Calculated properties

Q: What does r²SCAN give for Cd<sub>2</sub>Mg<sub>3</sub>ZnO<sub>6</sub> (space group Cm, #8)?
A: The calculated energy band gap is 1.7 eV.

Q: What does r2SCAN+SOC give for the (10-10) surface plane of Ba<sub>2</sub>Au<sub>6</sub>Ge<sub>3</sub> (space group P-62m, #189) (slab thickness = 6.8 Å)?
A: The calculated energy band gap is 0.0 eV.

Task: estimate the TM result for a sheet of CoTeI (space group C2/m) (1 layer).
Answer: calculated energy band gap 0.8 eV

Task: estimate the HSE06 result for β-NaFeO2-type CdGeN<sub>2</sub>.
Answer: calculated energy band gap 2.3 eV

Task: estimate the GGA-PBEsol result for the (11-20) surface plane of CoNi<sub>2</sub>Cu<sub>5</sub> (space group R3m, #160) (slab thickness = 3.7 Å).
Answer: calculated energy band gap 0.0 eV

Task: estimate the HSE06 result for the (100) surface plane of NaCuZrTe<sub>3</sub> (space group Pnma, #62) (slab thickness = 14.7 Å).
Answer: calculated energy band gap 0.6 eV

Q: What does HSE06 give for the (001) surface plane of FeCo<sub>2</sub> (space group C2/m, #12) (slab thickness = 7.9 Å)?
A: The calculated energy band gap is 0.0 eV.

Task: estimate the r²SCAN result for the (10-10) surface plane of MnSn (space group P6/mmm, #191) (slab thickness = 16.9 Å).
Answer: calculated energy band gap 0.0 eV